DFT results

r²SCAN gives Li2Ba3Zr(PO4)4 [P3, trigonal] an incompressibility of 52 GPa.

r2SCAN+rVV10 gives Li4MgTe3 [R-3m, rhombohedral] an incompressibility of 34 GPa.

r2SCAN+rVV10 predicts that InSb2S4Cl [C2/m, monoclinic] has an incompressibility of 18 GPa.

PBEsol predicts that HfZnGa2 [P4/mmm, tetragonal] has an incompressibility of 116 GPa.

r²SCAN gives Sb2P3N7 [C2/c, monoclinic] an incompressibility of 125 GPa.

r2SCAN+rVV10 gives (NO)(PF6) [Pc] an incompressibility of 23 GPa.

r²SCAN gives Sc2SbO2 [I4/mmm, tetragonal] an incompressibility of 92 GPa.

r2SCAN+rVV10 gives ordered Mg0.5Zn0.5In [P4/mmm, tetragonal] an incompressibility of 54 GPa.

r²SCAN gives Na4Pd2O [Pmma, orthorhombic] an incompressibility of 39 GPa.

r2SCAN+U gives Li2FeAuO4 [P2/m, monoclinic] an incompressibility of 96 GPa.

r²SCAN gives ScHf2Ir2PtSnBiTe [Imm2, orthorhombic] an incompressibility of 140 GPa.

r²SCAN predicts that ordered Cs1.5K0.5ReN3 [C2/m, monoclinic] has an incompressibility of 27 GPa.

r²SCAN predicts that Lu5TiPt6 [Amm2, orthorhombic] has an incompressibility of 130 GPa.

r²SCAN gives Ba3GeO [Pnma, orthorhombic] an incompressibility of 40 GPa.

r2SCAN+U predicts that Ba4Cu3O7 [Cmmm, orthorhombic] has an incompressibility of 90 GPa.

r2SCAN+rVV10 gives BiScO4 [P-421m, tetragonal] an incompressibility of 168 GPa.

r2SCAN+rVV10 predicts that LiBeSb [P63mc, hexagonal] has an incompressibility of 59 GPa.

r²SCAN predicts that ordered W0.5Mo0.5O3 [P21/c, monoclinic] has an incompressibility of 38 GPa.

r²SCAN gives ZrTiRu2Te2 [P-4m2] an incompressibility of 154 GPa.

Measurements on TiB2 (P6/mmm) find a bulk modulus of 252 GPa (hexagonal, from single-crystal elastic constants). r²SCAN predicts that AlB2-type titanium diboride has an incompressibility of 261 GPa.

r²SCAN gives stalderite (TlCuZn2As2S6) an incompressibility of 40 GPa.

r²SCAN gives GdBiFe2O6 [Pmc21, orthorhombic] an incompressibility of 182 GPa.

r²SCAN predicts that Na3GaVO4 [P3m1, trigonal] has an incompressibility of 80 GPa.

r2SCAN+U gives ZnPt3O7 [Pmn21, orthorhombic] an incompressibility of 218 GPa.

r²SCAN gives CuScS2 [P3m1, trigonal] an incompressibility of 91 GPa.

r2SCAN+rVV10 predicts that yttrium digermanate [C2/m, monoclinic] has an incompressibility of 132 GPa.

r²SCAN predicts that CaHgTi2O6 [P42/nmc, tetragonal] has an incompressibility of 201 GPa.

Measurements on SnO2 (P42/mnm) find a bulk modulus of 212.3 GPa (adiabatic). r²SCAN gives ZrO2-type stannic oxide an incompressibility of 209 GPa.

r²SCAN gives K2HgZn2SiTe6 [C2/c, monoclinic] an incompressibility of 22 GPa.

r²SCAN gives Mg2InH [P4/nmm, tetragonal] an incompressibility of 48 GPa.

r2SCAN+U gives lithium nickelate [Pmmn, orthorhombic] an incompressibility of 137 GPa.

r²SCAN gives RuGaAl [P4/mmm] an incompressibility of 184 GPa.